Simulation summary

With B3LYP, we obtain for a nanosheet of zirconium tin sulfide ZrSnS4 (P2/m) (5 layers) a calculated band gap of 1.26 eV.